DFT (r2SCAN) run on sapphire (Al₂O₃), complex of lanthanum on the aluminum site and carbon on the oxygen site, charge 0 (remark: such values missed their lab check) finished: initial-state O 1s core-level binding energy shift relative to the pristine crystal for an atom 2.5 Å from the defect center = -0.29 eV, initial-state O 1s core-level binding energy shift relative to the pristine crystal for an atom 2.6 Å from the defect center = -0.62 eV, initial-state O 1s core-level binding-energy shift relative to the perfect crystal (single atom 2.7 Å from the defect center, lower value of the 2 inequivalent sites at that distance) = -0.41 eV, initial-state chemical shift of the oxygen 1s binding energy, referenced to the perfect lattice, for the atom with the higher value of 2 distinct kinds lying 2.7 Å from the centre of the defect = 0.48 eV, initial-state O 1s core-level binding energy shift relative to the pristine crystal for an atom 2.8 Å from the defect center = 1.16 eV, initial-state O 1s core-level binding energy shift relative to the pristine crystal for an atom 2.9 Å from the defect center = -0.40 eV
DFT (r2SCAN) run on monoclinic HfO2 [P21/c], Ca on Hf's site next to S on O's site, charge 0, on the O site with 3 Hf at 2.04 to 2.14 Å (remark: such values missed their lab check) finished: initial-state O 1s core-level binding-energy shift relative to the perfect crystal (single atom 3.3 Å from the defect center, lower value of the 2 inequivalent sites at that distance) = -0.25 eV, initial-state chemical shift of the oxygen 1s binding energy, referenced to the perfect lattice, for the atom with the higher value of 2 distinct kinds lying 3.3 Å from the centre of the defect = 0.28 eV, initial-state O 1s core-level binding energy shift relative to the pristine crystal for an atom 3.4 Å from the defect center = -0.02 eV, initial-state O 1s core-level binding energy shift relative to the pristine crystal for an atom 3.7 Å from the defect center = -0.40 eV, initial-state O 1s core-level binding energy shift relative to the pristine crystal for an atom 3.8 Å from the defect center = -0.08 eV, initial-state O 1s core-level binding energy shift relative to the pristine crystal for an atom 4.7 Å from the defect center = 0.36 eV